* rhombohedral AgHg3O6Sb (space group R-3c, no. 167): r²SCAN mean Bader charge (Ag) 0.66 e, mean Bader charge (Hg) 1.01 e, mean Bader charge (Sb) 2.99 e, mean Bader charge (O) -1.11 e
* orthorhombic KNp2Se6 (space group Immm, no. 71): r2SCAN+rVV10 mean Bader basin volume (K) 21.5 Å³, mean Bader basin volume (Np) 20.1 Å³, mean Bader basin volume (Se) 31.2 Å³
* monoclinic CeO4PbRb2 (space group P2/m, no. 10): r²SCAN electron density of states mass 9.9 m_e, effective density of conduction states at 300 K 7.8e+20 per cm³, distance to the next conduction band 0.14 eV, hole mass 1.2 m_e, hole density of states mass 1.5 m_e, effective density of valence states at 300 K 4.5e+19 per cm³
* monoclinic Li2N4ReY (space group C2, no. 5): r²SCAN energy above hull 80 meV/atom, cohesive energy 5.16 eV/atom, density 5.07 g/cm³, formation energy with spin-orbit coupling -0.900 eV/atom
* tetragonal Ag2SrY (space group P4/mmm, no. 123): r²SCAN mean Bader charge (Sr) 1.27 e, mean Bader charge (Y) 1.60 e, mean Bader charge (Ag) -1.44 e
* monoclinic CuGaSr2 (space group P2_1/m, no. 11): r²SCAN electrons per atom (filled shells, Cu 3d) 9.8, band centre from the Fermi level (filled shells, Cu 3d) -2.97 eV, electrons per atom (filled shells, Ga 4s) 1.6, band centre from the Fermi level (filled shells, Ga 4s) -6.02 eV, electrons per atom (filled shells, Ga 4p) 3.5, band centre from the Fermi level (filled shells, Ga 4p) -1.43 eV
* Sc4AgZnGa2 (space group R-3m): r²SCAN calculated band gap 0.00 eV
* tetragonal PPdRh (space group P4/nmm, no. 129): r²SCAN volume 14.4 Å³ per atom